{"compound": "VB3", "space_group": "No. 12", "method": "DFT-r2SCAN", "lattice constant a [Å]": 7.587, "b lattice parameter [Å]": 2.941, "unit-cell edge length c [Å]": 5.890, "D_calc [g/cm^3]": 4.492, "average nearest-neighbour interatomic distance [Å]": 1.843, "cell angle beta (conventional cell) [°]": 110.3}
{"compound": "Nb2Mo2S3Se5", "space_group": "Cm", "system": "sheet, 2 layers", "method": "HISS", "theoretical Eg^dir [eV]": 0.467}
{"compound": "Sn5S6Se4", "system": "As substituting for S (site 2 of 3) in a sheet, 1 in 12", "method": "DFT (LDA)", "remark": "doubtful", "cell spin magnetic moment [μB]": 0.333, "maximum local spin moment [μB]": 0.105}
{"compound": "Ca2MnWN4", "space_group": "No. 31", "system": "neutral manganese antisite on the calcium site (Mn_Ca), 32-atom cell", "method": "DFT-PBEsol", "cell spin magnetic moment [μB]": 5, "maximum local spin moment [μB]": 3.768}